Within vdW-DF-C09, PbSbF₅ (No. 9) is found to have a hole eff. mass (directional harmonic avg.) of 4.081 mₑ.